SrCd$_2$As$_2$ [P$\bar{3}$m1] by SCAN0 -> theoretical energy gap 1.76 eV
La$_3$Ni$_2$Ge$_2$(100) slab [Immm], 6.4 Å film by HSE06 hybrid DFT -> theoretical energy gap 0.00 eV